DFT results

Crystal & Symmetry & observed & Method & Result \\
\hline
cubic Sr$_8$Ni$_7$H$_{24}$ & Pm-3m & - & DFT-r2SCAN & G 42 GPa; E 104 GPa \\
2H-silicon carbide & P6$_3$mc & SiC (phase not stated): shear modulus = 168 GPa (298 K); SiC (α, P63mc): Young's modulus = 414 GPa (ceramic) & DFT-r2SCAN & G 201 GPa; E 466 GPa \\
rhombohedral Na$_4$Zn$_3$V$_3$O$_{12}$Cl & R3c & - & DD-r²SCANH with spin-orbit coupling & bandgap difference (lowest direct − fundamental, DD-r2SCANH) 0.00 eV \\
α-niobium dioxide & I4$_1$/a & shear modulus = 97.19 GPa (tetragonal, 296 K, Hill average from single-crystal constants, ultrasonic pulse) & r²SCAN+rVV10 & G 91 GPa; E 242 GPa \\